B2GP-PLYP-D3(BJ)//ωB97X-D3(BJ) gives the gas-phase dissociative ionization e⁻ + AlHMe2 → AlHMe⁺ + CH3 + 2 e⁻ (remark: not checked against measurements) a thermochemical threshold energy at 0 K of 10.00 eV.
B2GP-PLYP-D3(BJ)//ωB97X-D3(BJ) predicts that the gas-phase dissociative electron attachment e⁻ + MoMeCl5 → MoCl5⁻ + CH3 (remark: not checked against measurements) has a thermochemical threshold energy at 0 K of -3.37 eV.
RPBE predicts that H at the (11-24)[1-100] symmetric tilt grain boundary in hcp Ru (one solute atom per 0.65 nm²) (remark: the same calculation in r2SCAN missed its lab check) has a segregation energy from an interstitial site in bulk Ru (negative if bound) (most stable site) of -0.36 eV.
r²SCAN+rVV10 on r²SCAN geometries gives an extra Li atom in amorphous Na2Si2O5 (Fermi level at mid-gap) (remark: not checked against measurements; a learned potential made the glass) a most stable charge state of 1 e.